Simulation summary

Within r2SCAN, NiAs-type ScTe (space group P63/mmc) (+2.4% uniaxial strain along [0001]) is found to have an atomic volume of 26 Å3/atom. HfTiN2 (space group P4/mmm) (1 + 1 superlattice) was studied in PBEsol (remark: doubtful), where its electron-phonon resistivity at 300 K equals 19 uOhm cm.